At the DFT-r2SCAN level, a (11-20)-oriented surface of Pb<sub>4</sub>MgS<sub>2</sub>Se<sub>3</sub> in R3m (6.2 Å film) (remark: doubtful: the cells may differ in a second way, such as a distortion that only some of them made, so their differences needn't come from the stated change) shows an electron affinity of 3.96 eV.

At the DFT-r2SCAN level, the (010) surface of In2AlBSb4 in Cm (10.7 Å film) shows an electron affinity of 4.22 eV.